With r2SCAN+rVV10, we obtain for C19H14FNO2 (P-1) an average C Bader charge of 0.17 e, an average H Bader charge of 0.08 e, an average O Bader charge of -1.19 e, an average N Bader charge of -1.30 e and an average F Bader charge of -0.69 e.